Al2Ga4BiScN8 (Pm) by DFT-HSE06 → average volume per atom 12.4 Å^3/atom
Ta2AgF12 (P-1), sheet, 2 layers by r2SCAN+D3(BJ) → cleavage energy E_cl 0.22 J m⁻²
Rh3ScY2 (P4/mmm), (101) face, 9.4 Å thick layer by WC → work function Φ 2.56 eV
ScY2MgC (P4/mmm), neutral Mg-on-Sc antisite (Mg_Sc), 40-atom cell, μ_i = μ_i(pure element) by DFT-r2SCAN → formation enthalpy 0.91 eV
V2MgCl6 (C2/m), two-dimensional structure, 1 monolayer by r2SCAN+D3(BJ) (remark: not the ground state; doubtful) → directionally averaged hole effective mass (harmonic mean) 4.196 m0
Sn2TaHfS8 (C2/m), Ge-for-Sn substitution (Ge_Sn), substitution level 1/4 by r2SCAN+SOC → mean density of states in a window of roughly ±0.4 eV centred on E_F 0.225 states/eV per atom
ScRh3B4 (P63/m) by mBEEF → mean density of states in a window of roughly ±0.4 eV centred on E_F 0.172 states/eV per atom
BaAlSiF (P4/nmm), (100) surface, 4.2 Å film by DFT-HSE06 → E_vac − E_CBM 2.90 eV
AuNiTaTi (P4mm), (110) face, 4.5 Å thick layer by DFT-PBEsol → surface energy per unit area 2.11 J m⁻²
teepleite (Na2H4BO4Cl), I-for-Cl substitution (I_Cl), substitution level 1/4 by N12 → theoretical largest eigenvalue gap in the neighborhood of the Fermi level 5.046 eV, theoretical energy gap between occupied and unoccupied states 5.046 eV
Sr2Ga3 (Cmcm), neutral H interstitial, 50-atom cell by v2-sregTM → mean density of states in a window of roughly ±0.4 eV centred on E_F 0.585 states/eV per atom
In2Ag2AuPd2 (C2/m), (100) face, 9.1 Å thick layer by DFT-HSE06 (remark: doubtful: the cells may differ in a second way, such as a distortion that only some of them made, so their differences needn't come from the stated change) → work function Φ 4.01 eV